Crystal & Space group & System & Method & Remark & Result & experiment \\
\hline
slab model of the monoclinic HfO₂ (010) surface (P21/c, free-standing, 6 cation layers) & - & each face with 2 extra O in peroxide form per 26 Å² surface cell & r²SCAN+rVV10 & not checked against measurements & surface energy (mean of both faces, relative to the crystal and free O2 at 0 K) 1.73 J/m2; energy above the monoclinic bulk (space group P21/c), with O₂ referenced to the free molecule at 0 K 473.6 meV per cation; energy of the peroxide-bearing film minus that of the bare film and the O₂ consumed, per added O -0.056 eV; magnitude of the vacuum-level step across the film 0.01 eV; ionisation potential shift relative to the clean slab (measured from the bulk valence band maximum, averaged over the two faces) -0.11 eV & - \\
free-standing (100) slab of polar orthorhombic (Pca21) Hf₀.₅Zr₀.₅O₂ with 6 cation layers & - & polarization along the c axis, alternating Hf/Zr layers, coverage of 1 H₂O per 26 Å² on each surface & r²SCAN on r²SCAN+rVV10 geometries & the same calculation in r2SCAN+rVV10 missed its lab check & surface energy (mean of both faces, relative to the crystal and free H2O at 0 K) 0.41 J/m2; ΔE_ads per H₂O vs. the bare slab (exothermic if negative) -1.900 eV & - \\
NiAl & Pm-3m & (210) surface, unreconstructed, vicinal to (110), second lowest-energy edge termination in PBEsol at midway chemical potentials, whose least coordinated atom is Ni with 8 neighbours, with 0.5 fewer Al atoms per period than the crystal and its terraces would have & GGA-PBEsol & not checked against measurements & surface energy (chemical potentials midway between the pure elements' limits) 2.53 J/m2 & - \\
titanium(0001) surface & P6₃/mmc & reconstruction not included & RPBE on rescaled PBEsol geometries & not checked against measurements & surface energy 1.84 J/m2 & Ti (Im-3m): mean surface energy = 1.7 J/m² (high temperature, near melting point) \\
freestanding (100)-oriented cubic Fm-3m ZrO₂ thin film with a thickness of 6 cation layers & - & uncovered surfaces, symmetry kept fixed & PBEsol on r²SCAN+rVV10 geometries & not checked against measurements; keeps its phase only while its symmetry is held & surface energy (mean of both faces) 2.24 J/m2; ΔE_tot w.r.t. the bulk P21/c phase 745.1 meV per cation; magnitude of the vacuum-level step across the film 0.00 eV & - \\
nickel disilicide(3 3 1) surface & - & fluorite structure, unreconstructed, terrace ending in a whole Si-Ni-Si layer, vicinal to (111), third lowest-energy edge termination in PBEsol at midway chemical potentials, whose least coordinated atom is Si with 4 neighbours, with 1 more Si atom per period than the crystal and its terraces would have & LDA on rescaled PBEsol geometries & not checked against measurements & surface energy (chemical potentials midway between the pure elements' limits) 1.71 J/m2 & - \\
isolated slab of 5 cation layers cleaved from bulk rutile GeO₂ (P42/mnm) along the (101) plane & - & bare surfaces & PBEsol on r²SCAN+rVV10 geometries & not checked against measurements & surface energy (mean of both faces) 1.61 J/m2; relative energy E_rel (bulk P42/mnm rutile = 0) 466.3 meV per cation; magnitude of the vacuum-level step across the film 0.00 eV & - \\
a free-standing (100) film of 3 cation layers cut from β (C2/m) Ga2O3 & - & indexed on a 12.2 × 3.0 × 5.8 Å cell, bare & HSE06 on r²SCAN+rVV10 geometries & not checked against measurements & surface energy (mean of both faces) 0.78 J/m2; energy relative to the bulk β (C2/m) phase 285.9 meV per cation; magnitude of the vacuum-level step across the film 2.20 eV & - \\
free-standing rs-AlN(100) (bulk space group Fm-3m, thickness of 5 cation layers) & - & bare surfaces & r²SCAN+rVV10 & not checked against measurements & surface energy (mean of both faces) 1.81 J/m2; energy above the bulk wurtzite phase (P63mc) 656.1 meV per cation; energy of the crystal that it was cut from relative to the bulk wurtzite (P63mc) phase 289.1 meV per cation; magnitude of the vacuum-level step across the film 0.00 eV & - \\
scandium trialuminide(1 0 0) surface & Pm3̄m & outer planes as cut: AlSc/Al2/AlSc/Al2 at depths of 0.0/2.0/4.1/6.1 Å & RPBE//rev-vdW-DF2 & not checked against measurements & surface energy (at mid-range chemical potentials) 1.18 J/m2 & - \\
free-standing wz-ZnO(101̄0) (bulk space group P6_3mc, thickness of 6 cation layers) & - & 2×1 supercell, 2 NH₃ adsorbed on each surface per 34 Å² cell & r²SCAN+rVV10 & not checked against measurements & surface energy (mean of both faces, relative to the crystal and free NH3 at 0 K) 0.17 J/m2; ΔE vs. bulk WZ (P63mc) + free NH₃ at 0 K 29.5 meV per cation; ΔE_ads per NH₃ vs. the bare slab (exothermic if negative) -1.178 eV & - \\
a free-standing (100) film of 4 cation layers cut from rock salt (Fm-3m) GaN & - & bare & r²SCAN+rVV10 & not checked against measurements & surface energy (mean of both faces) 1.39 J/m2; energy above the bulk wurtzite phase (P63mc) 1254.7 meV per cation; energy of the crystal that it was cut from relative to the bulk wurtzite (P63mc) phase 867.8 meV per cation; magnitude of the vacuum-level step across the film 0.00 eV & - \\
isolated slab of 6 cation layers cleaved from bulk rutile TiO₂ (P42/mnm) along the (101) plane & - & 2×1 supercell, 3 H₂O adsorbed on each surface per 50 Å² cell & LDA on r²SCAN+rVV10 geometries & the same calculation in r2SCAN+rVV10 missed its lab check & surface energy (mean of both faces, relative to the crystal and free H2O at 0 K) -0.29 J/m2; ΔE_ads per H₂O vs. the bare slab (exothermic if negative) -1.725 eV & - \\
Ir & Fm-3m & (7 -1 1) surface, unreconstructed, vicinal to (100) & GGA-PBEsol & not checked against measurements & surface energy 3.37 J/m2 & - \\
CuAl & C2/m & (100) surface, outer planes as cut: Al/Cu/AlCu/Cu at depths of 0.0/0.1/1.2/2.3 Å, axes: 12.1 × 4.1 × 6.9 Å & rev-vdW-DF2 & not checked against measurements & surface energy 1.43 J/m2 & - \\
pentamolybdenum trisilicide(1 0 0) surface & I4/mcm & outer planes as cut: Mo2/Si2/Mo2/Mo2Si2 at depths of 0.0/0.6/1.4/2.2 Å, axes: 9.7 × 9.7 × 4.9 Å & optB88-vdW//rev-vdW-DF2 & not checked against measurements & surface energy 2.85 J/m2 & - \\